Calculated properties

At the r²SCAN level, Ti(Hf) in Zr6HfSc (No. 38) (on 1 of 4 sublattice sites) shows a substitution energy of 0.22 eV.
At the PBEsol level, Al(Si) (site 3 of 4) in ordered Sn0.0625Si0.4375Ge0.5 (No. 115) (on 1 of 14 sublattice sites) shows a substitution energy of 0.23 eV.